Simulation summary

Q: What does DFT (PBEsol) give for Ga3PbCo3Mn [R3, rhombohedral] (-2% biaxial strain in the (0001) plane)?
A: The average volume per atom is 13.6 A^3/atom.

Task: estimate the DFT-LDA result for a sheet of Sb2Te3 (+0.8% uniaxial strain along a shortest lattice vector).
Answer: lowest Γ-point phonon frequency excluding acoustic modes (imaginary reported as negative) 50.19 cm⁻¹

Task: estimate the DFT (PBEsol) result for NiCuSrAs2 [I-4m2, tetragonal] (+1.5% uniaxial strain along [100]).
Answer: density of states at the Fermi level 0.356 states/eV per atom, energy difference ΔE with respect to the unstrained lattice 1.473 meV/atom and axial stress under uniaxial loading (tensile positive) 1.828 GPa

Q: What does DFT-LDA give for a sheet of CdTeMoO6 (+1.5% biaxial strain in its plane)?
A: The average nearest-neighbor distance ⟨dNN⟩ is 1.844 Å, the thickness between the outermost atoms is 7.532 Å, the minimum distance from Mo to its nearest neighbors is 1.684 Å and the longest Mo bond length in the first coordination shell is 1.853 Å.

Task: estimate the DFT (PBE) result for TiSiO4 [P-3m1, trigonal] (at 6 GPa).
Answer: average volume per atom 19.6 A^3/atom

Q: What does MACE-MPA-0 (machine-learned potential) give for TiTaSi4 [Amm2] (+1.5% biaxial strain in the (001) plane, other dimensions held)?
A: The energy difference ΔE with respect to the unstrained lattice is 8.779 meV/atom and the direction-averaged in-plane stress σip (positive for tension) is 6.273 GPa.

Task: estimate the PBE+U result for Cr2RbCs3O5 [Cm, monoclinic].
Answer: average volume per atom 29.6 A^3/atom

Task: estimate the HSE06 hybrid DFT result for LiHNb2O6 [R3, rhombohedral] (at 1.5 GPa).
Answer: calculated minimum vertical band gap 4.674 eV